Simulation summary

r²SCAN gives Ta<sub>2</sub>NbVN<sub>4</sub> [P-6m2] a calculated gap between the highest occupied and lowest unoccupied levels of 0.000 eV.
HSE gives Va<sub>Ga</sub><sup>×</sup> (site 1 of 3) in In<sub>2</sub>Ga<sub>3</sub>Al<sub>2</sub>Sb<sub>7</sub> [Imm2] (28-atom cell) a calculated gap between the highest occupied and lowest unoccupied levels of 0.000 eV.
DFT-LDA predicts that Va<sub>Ga</sub><sup>×</sup> (site 3 of 3) in ordered GaAs<sub>0.8</sub>Sb<sub>0.2</sub> [I-4m2] (30-atom cell) has a calculated gap between the highest occupied and lowest unoccupied levels of 0.000 eV.
LAK gives TiS2 [I41/amd] a calculated gap between the highest occupied and lowest unoccupied levels of 0.032 eV.
GGA-PBEsol predicts that Ag<sub>Cu</sub> in MgCu<sub>2</sub>GeTe<sub>4</sub> [I-42m] (1 in 10) has a calculated gap between the highest occupied and lowest unoccupied levels of 0.079 eV.
PBE0-1/3 gives Ag<sub>Zn</sub> in Lu<sub>2</sub>ZnO<sub>4</sub> [C2/m] (1 in 4) a calculated gap between the highest occupied and lowest unoccupied levels of 3.108 eV, a total spin moment m<sub>s</sub> of the cell of 1 μ_B and a max. atomic spin moment m<sub>s</sub> of 0.409 μ_B.
HSE gives Hf substituting for Y in Y3In3ZrTe8 [R-3m] (1 in 6) (remark: doubtful: the moment doesn't fit the electron count, so bands are partly filled on this k-mesh) a calculated gap between the highest occupied and lowest unoccupied levels of 0.000 eV, a total spin moment m<sub>s</sub> of the cell of 0.751 μ_B and a max. atomic spin moment m<sub>s</sub> of 0.286 μ_B.
optB88-vdW predicts that Ba<sub>3</sub>Rh<sub>2</sub>BiO<sub>9</sub> [P-3m1] has a calculated gap between the highest occupied and lowest unoccupied levels of 0.000 eV.